Computed values

DFT-HSE06 gives Ba2 Hf1 O6 Sn1 (space group Fm-3m, No. 225) an energy of formation of -2.87 eV/atom. DFT-PBE gives beta-Zn2V2O7 (space group C2/m) an energy of formation of -2.02 eV/atom. r2SCAN+rVV10 predicts that Br1 I1 Li2 (space group R-3m, No. 166) has an energy of formation of -1.54 eV/atom. DFT-r2SCAN predicts that Al2 Lu1 Zr1 (space group R3m, No. 160) has an energy of formation of -0.48 eV/atom. DFT-r2SCAN predicts that Ga1 Tc2 Ti1 (space group P4/mmm, No. 123) has an energy of formation of -0.32 eV/atom. DFT-r2SCAN gives TlHf2TaO8 (space group P1) an energy of formation of -2.92 eV/atom. r2SCAN+U predicts that Cs2MnBr6 (space group Fm-3m) has an energy of formation of -1.36 eV/atom. DFT-r2SCAN predicts that Cr2 Mo1 Rh6 W1 (space group Amm2, No. 38) has an energy of formation of -0.19 eV/atom. r2SCAN+rVV10 gives K1 O2 Sm1 (space group R-3m, No. 166) an energy of formation of -2.96 eV/atom. DFT-r2SCAN gives Ba3 In2 Sn2 (space group Immm, No. 71) an energy of formation of -0.75 eV/atom. DFT-r2SCAN gives F6 Ga1 Li1 Rb2 (space group P-6m2, No. 187) an energy of formation of -3.02 eV/atom. r2SCAN+D4 predicts that Cl3 H3 N1 P1 (space group P2<sub>1</sub>/m, No. 11) (ISPIN = 1) has an energy of formation of -0.63 eV/atom. r2SCAN+rVV10 predicts that zirconium(I) bromide (space group P3m1, No. 156) has an energy of formation of -1.13 eV/atom. r2SCAN+U gives Mn2 O6 V1 W1 (space group P1, No. 1) an energy of formation of -2.17 eV/atom. DFT-r2SCAN predicts that Ge1 Re1 Ti1 (space group P4/nmm, No. 129) has an energy of formation of -0.29 eV/atom. r2SCAN+rVV10 gives CeAcF6 (space group P21/m) an energy of formation of -4.52 eV/atom.